Simulation summary

vanadium(110)/tungsten carbide (10-10) interface / r2SCAN+rVV10 / ideal work of separation 7.07 J m-2 / shortest film–substrate distance 1.87 angstrom / work function of the film minus that of the substrate -0.473 eV
PaIr₃(110)/MgAu(110) interface / r2SCAN+rVV10 / ideal work of separation 3.33 J m-2 / shortest film–substrate distance 2.56 angstrom / work function of the film minus that of the substrate 0.369 eV
potassium iodide (100) on top of cesium hexachloroplatinate (100) / r2SCAN+rVV10 with HSE06 band edges / valence band step from the substrate to the film 0.742 eV / conduction band step from the substrate to the film 2.30 eV
interface between Er₃Si₅ and AlGaSb₂(001) / r²SCAN / interfacial energy 0.363 J m-2
HfW₂(100)/triclinic HZO(001) [baddeleyite (001)] interface / r2SCAN+rVV10 (remark: this method failed a lab check: work of separation) / ideal work of separation 3.00 J m-2
BiAlO₃–sodium antimonate heterointerface, coherently strained to (001)-oriented LaAlO₃ / a dielectric-dependent hybrid with spin–orbit coupling / valence band step from the second layer to the first layer 1.86 eV / calculated bandgap of the first layer 2.92 eV / calculated bandgap of the second layer 4.08 eV
platinum(111) on a MgO₂H₂(0001) substrate / r2SCAN+rVV10 with HSE06 band edges (remark: this method failed a lab check: a barrier's change between two metals on one substrate) / Schottky barrier Φ_n 5.58 eV / Schottky barrier Φ_p 0.963 eV
Ta₂Te₃(20-1) on a NaErS₂(0001) substrate / r2SCAN+rVV10 with HSE06 band edges (remark: this method failed a lab check: a barrier's change between two metals on one substrate; 4f levels left out) / Schottky barrier Φ_n 2.85 eV / Schottky barrier Φ_p 0.292 eV
I4/mcm Mo2B(001) on I-42d ZnGeAs2(100) / r2SCAN+rVV10 with HSE06 band edges (remark: this method failed a lab check: a barrier's change between two metals on one substrate) / Schottky barrier Φ_n 0.449 eV / Schottky barrier Φ_p 0.572 eV
Yb3Si5 on SiGe(001) / r2SCAN with HSE06 band edges / Schottky barrier Φ_n 0.309 eV / Schottky barrier Φ_p 0.725 eV
tungsten monoboride (001)/titanium nitride (100) interface / r2SCAN+rVV10 / ideal work of separation 3.37 J m-2 / shortest film–substrate distance 2.15 angstrom / work function of the film minus that of the substrate 1.90 eV
titanium ditelluride (0001)/calcium telluride (100) interface / r2SCAN+rVV10 (remark: this method failed a lab check: work of separation) / ideal work of separation 0.314 J m-2
magnesium oxide (100)/indium monosulfide (010) interface / r2SCAN+rVV10 / ideal work of separation 0.330 J m-2 / shortest film–substrate distance 2.86 angstrom / dipole-induced potential shift at the interface -0.208 eV
L10 CoNi / r²SCAN / theoretical density 9.19 g/cm^3 / formation energy with respect to competing phases 12 meV atom⁻¹ / cohesive energy per atom 4.70 eV per atom / DOS at E_F 0.62 per eV per atom
P-3m1 PtSe2(0001) on P-3m1 MgBr2(0001) / r2SCAN+rVV10 / shortest film–substrate distance 3.79 angstrom / dipole-induced potential shift at the interface 0.273 eV
zinc-blende boron nitride (110) on top of silicon carbide (110) (F-43m) / r2SCAN+rVV10 with HSE06 band edges / valence band step from the substrate to the film -1.09 eV / conduction band step from the substrate to the film 2.48 eV
silver indium selenide (103) on top of copper indium telluride (103) / r2SCAN+rVV10 with HSE06 band edges / valence band step from the substrate to the film -0.619 eV / conduction band step from the substrate to the film -0.568 eV
tetragonal ordered Mg₀.₇₅Cd₀.₁₂₅Zn₀.₁₂₅O (P4/mmm), (100)-oriented surface / r²SCAN / surface energy per unit area 0.85 J m-2
Pd₄Se(100) on a gallium fluoride (10-11) substrate / r2SCAN+rVV10 with HSE06 band edges (remark: this method failed a lab check: a barrier's change between two metals on one substrate) / Schottky barrier Φ_n 2.86 eV / Schottky barrier Φ_p 4.90 eV
Al on InGaAs2(110) / r²SCAN / interfacial energy 0.422 J m-2
Ba₂Nb₅O₉(001)/tin dioxide (110) interface / r2SCAN+rVV10 / shortest film–substrate distance 2.55 angstrom / dipole-induced potential shift at the interface -3.66 eV
dicobalt silicide (100)/tin dioxide (100) interface, coincidence cell 2 / r2SCAN+rVV10 / shortest film–substrate distance 1.68 angstrom / dipole-induced potential shift at the interface -1.63 eV
thulium(0001)/lithium hexafluorozirconate (10-11) interface, coincidence cell 2 / r2SCAN+rVV10 / shortest film–substrate distance 2.17 angstrom / dipole-induced potential shift at the interface -0.480 eV
P42/mnm GeO2(110) on F-43m GaAs(110) / r2SCAN+rVV10 / ideal work of separation 0.666 J m-2 / shortest film–substrate distance 1.90 angstrom / dipole-induced potential shift at the interface 1.90 eV